DFT results

- interstitially incorporated In in amorphous Cu50Zr50, relaxation started from the biggest holes in the network, averaged over sites: r2SCAN meta-GGA (remark: a learned potential made the glass) q_Bader(In) at the energy minimum -0.57 e, In Bader volume at the local minimum 22.3 Å^3, magnetic moment of In at rest (not at a saddle point) 0 μ_B, minimum interatomic distance to In at its resting site 2.66 Å